## TiMn7Ge4 (C2/m)
DFT-PBEsol results
remark: doubtful: the cell and its end members may not have kept one structure
excess enthalpy over a mechanical mixture of I4/mmm Mn₂Ge and I4/mmm Ti₂Ge: -28.86 meV/atom

## trigonal Cu₂YLaO₄ (P3̄m1), periodic 1/1 multilayer
rev-vdW-DF2 results
remark: doubtful: it includes the strain energy of another functional's geometry
heat of formation: -2.50 eV/atom

## tetragonal Mo₂HfCN₂ (I4mm)
optPBE-vdW results
D(E) averaged from about 0.2 eV below to about 0.2 eV above EF: 0.357 states/eV per atom

## tetragonal Al₃CoPt₂ (P4/mmm), uniaxially strained by -1.5% along [110]
DFT-HSE06 results
wavenumber of the lowest-lying optical phonon at the Brillouin zone centre (negative if imaginary): 48.73 cm-1

## rhombohedral GeSbTe₃ (R3m)
optB88-vdW results
atomic volume: 31.2 Å³ per atom

## tetragonal Sn₂ZnLaSi (I4mm)
r2SCAN+SOC results
D(E) averaged from about 0.2 eV below to about 0.2 eV above EF: 0.338 states/eV per atom

## monoclinic BiSbSeTe₂ (P2/m), uniaxially strained by +1.5% along [010]
r2SCAN+rVV10 results
atomic volume: 32.2 Å³ per atom

## Al6N2P2SbAs (P1)
DFT-HSE06 results
remark: doubtful: it includes the strain energy of another functional's geometry
excess enthalpy over a mechanical mixture of Cm Al₃NPSb and Cm Al₃NPAs: 9.632 meV/atom